DFT results

With r2SCAN, we obtain for the (112) face of monoclinic Cu1 In1 Mg1 Te3 (space group No. 8) a surface energy per unit area of 0.37 J/m2. With r2SCAN, we obtain for the (110) face of cubic La4 Rh3 (space group No. 220) a surface energy per unit area of 0.88 J/m2. With r2SCAN, we obtain for the (111) face of orthorhombic C1 Os2 Si1 Th1 (space group No. 63) a surface energy per unit area of 2.08 J/m2. With r2SCAN+rVV10, we obtain for the (110) face of tetragonal Ca1 P2 Pd2 (space group No. 139) a surface energy per unit area of 1.23 J/m2. With r2SCAN, we obtain for the (010) face of orthorhombic Cd1 Cs1 La1 S3 (space group No. 63) a surface energy per unit area of 0.22 J/m2. Calculations on the (10$\bar{1}$0) face of trigonal Pb1 Te2 (space group No. 164) with r2SCAN+rVV10 yield a surface energy per unit area of 0.14 J/m2. Calculations on the (001) surface of Ga2SbSe (space group P4/mmm) with r2SCAN+rVV10 yield a surface energy per unit area of 0.50 J/m2. Calculations on the (116) face of tetragonal barium phosphide (space group No. 122) with r2SCAN (remark: perhaps lowered by a distortion) yield a surface energy per unit area of 0.52 J/m2. With r2SCAN, we obtain for the (314) face of tetragonal Mg1 Os4 Ta3 (space group No. 139) a surface energy per unit area of 3.02 J/m2. Calculations on the (010) face of orthorhombic La1 Ni2 Si1 (space group No. 63) (no spin) with r2SCAN yield a surface energy per unit area of 1.37 J/m2. Calculations on the (10-17) surface of PdAg6 (space group R-3m) with PBEsol yield a surface energy per unit area of 1.10 J/m2. Calculations on the (0001) face of rhombohedral O3 Ti1 V1 (space group No. 161) with r2SCAN (remark: may be polar) yield a surface energy per unit area of 1.71 J/m2. With r2SCAN+rVV10, we obtain for the (100) face of tetragonal ordered Mg$_{0.5}$Cd$_{0.5}$Te (space group No. 115) a surface energy per unit area of 0.42 J/m2. With PBEsol, we obtain for the (100) face of orthorhombic Ca1 Mo1 O3 (space group No. 62) a surface energy per unit area of 1.45 J/m2. Calculations on the (10-11) surface of NaBiTe2 (space group R-3m) with r2SCAN yield a surface energy per unit area of 0.34 J/m2. Calculations on the (11$\bar{2}$0) face of rhombohedral Co1 Fe6 Si1 (space group No. 166) with r2SCAN yield a surface energy per unit area of 2.43 J/m2. Calculations on the (001) face of tetragonal Al4 La2 Rh1 Si2 (space group No. 139) with r2SCAN yield a surface energy per unit area of 0.62 J/m2. Calculations on the (100) face of orthorhombic BaC$_{2}$O$_{2}$N$_{4}$·3H$_{2}$O (space group No. 62) with r2SCAN+rVV10 (remark: perhaps lowered by a distortion) yield a surface energy per unit area of 0.24 J/m2. Calculations on the (10$\bar{1}$) face of monoclinic Mg2 O5 Te1 (space group No. 15) with r2SCAN+rVV10 yield a surface energy per unit area of 1.34 J/m2. Calculations on the (0001) surface of BaBe3O4 (space group P-62c) with r2SCAN yield a surface energy per unit area of 0.76 J/m2. Calculations on the (01-15) surface of ZrTa2C2 (space group R-3m) with r2SCAN+rVV10 yield a surface energy per unit area of 2.53 J/m2. With r2SCAN+rVV10, we obtain for the (100) face of defect chalcopyrite cadmium gallium selenide a surface energy per unit area of 0.63 J/m2. Calculations on the (100) face of sillimanite (Al$_{2}$SiO$_{5}$) (space group No. 62) with r2SCAN yield a surface energy per unit area of 0.77 J/m2. Calculations on the (010) face of orthorhombic O4 Pr1 Sc1 Sr1 (space group No. 19) with r2SCAN yield a surface energy per unit area of 1.09 J/m2. Calculations on the (11-20) surface of Lu2Rh9B6 (space group P6/mmm) with r2SCAN yield a surface energy per unit area of 2.11 J/m2. With r2SCAN, we obtain for the (310) face of antiperovskite Ca$_{3}$GeN a surface energy per unit area of 0.90 J/m2. With r2SCAN+rVV10, we obtain for the (100) face of orthorhombic Cu1 S3 Sb1 (space group No. 62) a surface energy per unit area of 0.21 J/m2. Calculations on the (010) surface of SiSe (space group Cmc21) with r2SCAN+rVV10 yield a surface energy per unit area of 0.14 J/m2. With r2SCAN, we obtain for the (151) face of orthorhombic ordered V$_{5}$Ge$_{1.5}$Si$_{1.5}$ (space group No. 42) a surface energy per unit area of 2.21 J/m2. Calculations on the (201) surface of ZrTi3N4 (space group Cmmm) with PBEsol yield a surface energy per unit area of 1.47 J/m2. Calculations on the (111) face of CsCl-type ScRh with r2SCAN yield a surface energy per unit area of 2.01 J/m2. Calculations on the (42$\bar{1}$) face of monoclinic Gd$_{2}$MoO$_{6}$ with r2SCAN+rVV10 yield a surface energy per unit area of 1.02 J/m2.